DFT results

Task: estimate the DFT (r2SCAN) result for PdGa8 (I4/mmm).
Answer: g(EF) 0.42 per eV per atom

Task: estimate the DFT (r2SCAN) result for Cu2HgIn2S5 (Cm, no. 8).
Answer: g(EF) 0.005 per eV per atom